formula, symmetry, system, functional, remark, result
melt-quenched amorphous InGaZnO4 (quench rate 270 K/ps), -, "Zn atom (bonded to 4 O; 3.92 Å from the defect) at an O vacancy (charge +2; the missing O was bonded to 2 In and 2 Zn; nearest metals In at 2.2 Å, In at 2.4 Å, Zn at 2.7 Å, Zn at 2.9 Å and Zn at 3.1 Å)", r2SCAN, "not checked against measurements; a learned potential made the glass; without the cell's charged background, about 0.2 eV higher per unit of positive charge; with the core hole its sign may differ", "ΔEB(Zn 1s, initial state) with respect to the pristine-film Zn average 0.47 eV; Zn 1s BE shift (initial state only, same atom, defective minus pristine) 0.31 eV"
CH3N(CH3)CH2CHN(CH3)CH3* ⟶ CH3N(CH3)CHCHN(CH3)CH3* + H* at the Ni-terminated (100) facet of δ-phase Ni2Si (lattice constants b < a < c), -, -, rev-vdW-DF2, this method missed its lab check, forward activation barrier from the adsorbed reactant 0.94 eV
"antipolar orthorhombic (Pbca) ZrO2 with Y on 12.5% of the cation sites and compensating vacancies on 3.12% of the O sites, with the dopants filling adjacent cation planes in turn, normal to the polar phase's b axis", -, "σ = 0, Zr28Y4O62 supercell", HSE06 on r2SCAN+rVV10 geometries, not checked against measurements; the polar phase is strongly distorted, "energy difference from the polar Pca2_1 phase, E − E(Pca2_1) 3.5 meV per formula unit"
reaction Ta(N(CH3)2)2* → Ta(CH3NCH2)(N(CH3)2)* + H* on Si-terminated TaSi2(10-12), -, -, r2SCAN+rVV10//rev-vdW-DF2, this method puts whole depositions too far uphill, ΔEr (each adsorbed species calculated separately) 0.02 eV
HgPd, "P213, #198", r²SCAN geometry, PBEsol + Boltzmann transport with a constant relaxation time, the same calculation in r2SCAN missed its lab check on Hall coefficients for a constant mean free path, "ordinary RH (295 K, B → 0) -0.317 ×10⁻¹⁰ m³/C"
neutral V atom interacting with a neutral Re atom in vacuum, -, "zero of energy at infinitely separated atoms, lowest electronic state obtained", scalar-relativistic MP2, not checked against measurements, interatomic potential at 0.35 Å 6404.2 eV; interatomic potential at 0.4 Å 4358.6 eV; interatomic potential at 0.45 Å 3037.7 eV; interatomic potential at 0.5 Å 2174.5 eV; interatomic potential at 0.6 Å 1181.2 eV; interatomic potential at 0.7 Å 657.1 eV
SiCl4* → SiCl3* + Cl* on the Si-terminated CoSi2(111) surface, -, -, r2SCAN+rVV10//rev-vdW-DF2, not checked against measurements, ΔEr (each adsorbed species calculated separately) -1.03 eV
CsCl-type ruthenium aluminide, -, Cd-for-Al substitution, r2SCAN, not checked against measurements, isotropic elastic dipole (positive for lattice expansion) 8.6 eV
disordered RuO2 on Ru(0001) with an OH density of 3.8 nm⁻² (ruthenium native-oxide model), -, "reaction H2 → H* + H*, 1.57 nm² periodic slab model", r2SCAN+rVV10, this method missed its lab check on barriers; one patch of a glass that a learned potential made, Ea from the adsorbed state 0.07 eV; ΔETS (vs. separated reactants) -0.20 eV
intermediate local minimum on the PES of the gas-phase insertion RhCl3 + SiH2 → Rh(SiH2Cl)Cl2, -, "singlet state, old and new bonds both present", r2SCAN-D4//ωB97X-D3(BJ), not checked against measurements; a ground state's spin is unsure, ΔH_298 with respect to the isolated reactants -413.1 kJ/mol
RhSi, Pnma, Ge on Rh's site, r2SCAN, not checked against measurements, "defect formation energy relative to the lowest-energy Ge site at the Rh-rich limit where a native defect becomes spontaneous 6.00 eV; defect formation energy relative to the lowest-energy Ge site at the Si-rich limit where a native defect becomes spontaneous 0.00 eV; defect formation energy relative to the lowest-energy Ge site, with chemical potentials halfway between their extremes 2.90 eV"
regular Al-O bond near the interface of Al2O3 on Al0.25Ga0.75N(0001), -, "1.6 Å into the amorphous Al2O3 from interface 1, the Ga face, (0001), of Al0.25Ga0.75N against Al2O3, total charge 0, reaction: Al-O + H2 → Al-H + H-O", r2SCAN+rVV10, one path at one site in one model; the end is hardly a minimum; not checked against measurements, energy of the transition state relative to the final state 0.01 eV; energy of reaction (final minus initial state) 0.38 eV
diamond cubic silicon, -, "Sn-vacancy complex, Q = 0, S = 1, symmetry ≈ D3d", PBEsol on HSE06 geometries, the ground state is unsure, spin population summed over all Si atoms 1.97 electrons; spin population summed over all Sn atoms 0.03 electrons
Al(CH3CH(CH2)CH3)(iPr-amd) adsorbed on Al-terminated θ-CuAl2(001), -, "iPr-amd: N,N'-diisopropylacetamidinate", rev-vdW-DF2, -, ΔΦ_ads at an area of 1.83 nm² per adsorbate -0.52 eV; highest-frequency harmonic mode of the adsorbate 3058 1/cm
amorphous In-Zn mixed oxide with a molar In-to-Zn ratio of 1:1, -, "O atom (bonded to 2 In and 1 Zn; 3.86 Å from the defect) at interstitial H (charge -1; as H on metal; nearest metals In at 1.8 Å, Zn at 1.9 Å, In at 2.5 Å, In at 2.8 Å and Zn at 2.8 Å)", r2SCAN, such values missed their lab check; a learned potential made the glass; usually not the lowest form at this charge, C_Q(¹⁷O) 3.69 MHz; η (EFG) 0.54
hfac ligand loss from Ir(hfac)(CO)2* to give Ir(CO)2* and hfac* on Ir(211), -, hfac: hexafluoroacetylacetonate, harmonic transition-state theory on RPBE//rev-vdW-DF2, -, "decadic logarithm of the forward rate coefficient in s⁻¹ at 200 °C 12.2; decadic logarithm of the forward rate coefficient in s⁻¹ at 300 °C 12.4; decadic logarithm of the forward rate coefficient in s⁻¹ at 400 °C 12.5; log10 kb (s⁻¹ per site, unit coverages) at 300 °C 2.0; log10 γ at 300 °C, γ = reaction probability per gas-surface collision 0.0"
additional Mg atom in carbon-doped oxide (SiCOH) with one methyl per Si atom, -, "for q = 0, averaged over cells with only the lowest-energy site of each counted", r2SCAN, not checked against measurements; the glass is a bond-switching model, dissolution energy relative to bulk Mg 1.00 eV; solution energy relative to an isolated Mg atom -0.71 eV
"N vacancy near the Si3N4/Al0.25Ga0.75N interface, polar faces of Al0.25Ga0.75N", -, "depth 2.3 Å in a-Si3N4 from interface 2 with the N face (000-1) of Al0.25Ga0.75N, site with 3 Si neighbours", HISS, one site in one model; the defect moves or rebonds away from this site; not converged with the cell's size; the same calculation in HSE06 missed its lab check, "effective electron correlation energy, U_eff, of the defect in charge state -2 -1.60 eV"
gaseous W(tBu)F5, -, name: (tert-butyl)pentafluorotungsten, B2GP-PLYP-D3(BJ)//ωB97X-D3(BJ), not checked against measurements, ionisation energy (vertical) 10.28 eV; adiabatic ionisation potential (AIP) for forming the cation as weakly bound fragments 8.21 eV; electron affinity (vertical) 2.13 eV; adiabatic electron affinity (EA_a) 2.70 eV; first VDE of the corresponding monoanion 3.23 eV
niobium tetrachloride, "C2/m, #12", -, rev-vdW-DF2, not checked against measurements, enthalpy of formation at 298 K from solid Nb and Cl2 gas at 1 bar (harmonic approximation) -1.456 eV per atom
GaN (0001) face covered with adsorbed hydrogen, -, "reaction SiH2(g) + H* → SiH3* (insertion in a surface bond) at a surface Ga atom, 0.75 ML H coverage, 1.05 nm² surface cell", r2SCAN+rVV10, not checked against measurements; a structure isn't fully relaxed, relative energy of the transition state (zero = separated reactants) -1.45 eV
decomposition of chemisorbed or physisorbed PF2 to surface-bound PF and F on Al/Ni-terminated NiAl(110), -, -, rev-vdW-DF2, not checked against measurements, ΔEr (each adsorbed species calculated separately) -0.78 eV
amorphous In-Ga-Zn oxide (In:Ga:Zn = 4:1:1), -, "O atom (neighbours In at 2.10 Å (which has 5 O), In at 2.19 Å (6 O), In at 2.27 Å (6 O), In at 2.33 Å (6 O)), defect-free, quenched sample 2", LAK ΔSCF on r2SCAN geometries, not checked against measurements; a learned potential made the glass, O 1s XPS binding energy shift vs. the mean over O atoms in the defect-free film -0.10 eV
amorphous In-Ga-Zn-O (In:Ga:Zn = 3:1:2), -, "O atom (bonded to 1 In, 1 Ga and 2 Zn; 3.90 Å from the defect) at an O vacancy holding one H (charge +1; as H on metal; the missing O was bonded to 2 In, 1 Ga and 1 Zn; nearest metals Zn at 1.8 Å, In at 2.0 Å, In at 2.1 Å, Ga at 2.8 Å and Ga at 3.5 Å)", r2SCAN, "not checked against measurements; a learned potential made the glass; without the cell's charged background, about 0.2 eV higher per unit of positive charge; with the core hole its sign may differ", "ΔEB(O 1s, initial state) with respect to the pristine-film O average 0.46 eV; O 1s BE shift (initial state only, same atom, defective minus pristine) -0.11 eV"
CH3CH(CH3)NC adsorbed on Ni(111), -, -, rev-vdW-DF2, this method missed its lab check, "energy of formation from CH4(g), NH3(g) and H2(g) 3.12 eV"
a shorted capacitor of polar (Pca21) Hf0.5Zr0.5O2 (001) between Mo(110) electrodes, -, "8 cation planes thick, ordered alloy, bcc Mo strained to fit the film, abrupt single-domain model, polarization counted from cubic fluorite, with Y in place of all the outermost cations and 1/2 O removed for each outermost cation at its top interface, polarized toward the top interface", RPBE on r2SCAN+rVV10 geometries, the same calculation in HSE06 missed its lab check, Φn (P pointing away from the interface) 1.32 eV; n-type SBH (polarization into the interface) 0.77 eV; hole injection barrier at the electrode from which the polarization points away 2.81 eV; Φp (P pointing toward the interface) 3.36 eV
alpha-aluminum oxide, -, "Bi-for-Al substitution, net charge 0 e", r2SCAN, -, "O Bader charge (mean of 3 atoms, 2.1 Å from defect centre) -1.57 e; O Bader charge (mean of 3 atoms, 2.3 Å from defect centre) -1.60 e; Al Bader charge (mean of 4 atoms, 3.0 Å from defect centre) 2.51 e; O Bader charge (mean of 5 atoms, 3.1 Å from defect centre) -1.67 e; O Bader charge (mean of 3 atoms, 4.2 Å from defect centre) -1.66 e"
Ta4N3, "I4/mmm, #139", "migration of the Ta vacancy, an ordered alloy, self-diffusion, rich limits set by the pure elements or spontaneous vacancies, ignoring other compounds", PBEsol on r2SCAN geometries, the same calculation in r2SCAN missed its lab check; diffusion in real samples may be far faster, activation energy for diffusion including vacancy formation in the tantalum-rich limit 4.56 eV; activation energy for diffusion including vacancy formation in the nitrogen-rich limit 3.55 eV
amorphous HfO2 with 6.7 OH per nm², -, "reaction HfCl4 → HfCl3* + Cl* at a full inhibitor layer of HCOOH (bound by HCOOH + OH* → CHO2* + H2O; 6.7 per nm²), less one molecule per cell,, 1.19 nm² cell", rev-vdW-DF2//r2SCAN+rVV10, not checked against measurements; one patch of a glass that a learned potential made; other bonds change too, ΔEr for forming the adsorbed products from the non-interacting reactants -1.29 eV
wurtzite Al0.67Sc0.33N co-doped with Ca (4.17% of cation sites) and Si (4.17% of cation sites), -, "unstressed, disorder represented by a single Al28Sc16Si2Ca2N48 quasirandom cell", r2SCAN+rVV10, -, average QTAIM atomic charge of Al 2.49 e; average QTAIM atomic charge of Sc 1.87 e; average QTAIM atomic charge of Si 3.12 e; average QTAIM atomic charge of Ca 1.42 e; average QTAIM atomic charge of N -2.27 e
hcp cobalt, -, substitutional Sn impurity, RPBE, -, local moment of the impurity atom -0.1 μ_B; defect-induced magnetic moment change ΔM -3.5 μ_B
CF2 adsorbed on clean cubic TaN(100) (distorted), -, "coverage 0.65 × 10¹⁴ cm⁻², molecular state", vdW-DF2, "the thin slab distorts; the surface is metastable, as it has a lower form; at best metastable, as a reacted form is lower in r2SCAN+rVV10", shortest adsorbate–surface C–Ta distance 2.27 angstrom